DFT results

The (001) surface of C54 TiSi2 (Fddd) (6.3 Å film) was studied in PBE (remark: doubtful: it includes the strain energy of another functional's geometry), where its specific surface energy equals 1.9 J/m². Within PET-MAD-S 1.6 (machine-learned potential), the (100) surface of matlockite-type BaFI (P4/nmm) (6.9 Å film) is found to have a specific surface energy of 0.4 J/m². Within PBE, the (001) surface of CoSbS (P213) (11.7 Å film) is found to have a specific surface energy of 0.8 J/m². Within SevenNet-0 (machine-learned potential), the (110) surface plane of SnSiO4 (C222_1) (t_film = 10.2 Å) is found to have a specific surface energy of 0.5 J/m². The (11-20) surface plane of Ge2SbAuTe5 (P3m1) (t_film = 8.6 Å) was studied in PBE, where its specific surface energy equals 0.2 J/m². Within PBEsol, the (11-20) surface plane of In2PAs (P3m1) (t_film = 8.4 Å) is found to have a specific surface energy of 0.5 J/m². The (100) surface plane of Ir6Ru (C2/m) (t_film = 8.5 Å) was studied in PBE (remark: doubtful: it includes the strain energy of another functional's geometry), where its specific surface energy equals 3.2 J/m². Within RPBE, the (010) surface plane of CoZr2P (P2_1/m) (t_film = 3.6 Å) (remark: doubtful: it includes the strain energy of another functional's geometry) is found to have a specific surface energy of 1.9 J/m².